ωB97M-V//r2SCAN+rVV10 predicts that WF6 adsorbed on hydroxylated α-cristobalite SiO2(101) with 4.9 single Si–OH groups per nm² (adsorbed without dissociation, 0.61/nm²) (remark: the same calculation in r2SCAN+rVV10 missed its lab check) has an adsorption energy (negative if bound) of -0.35 eV.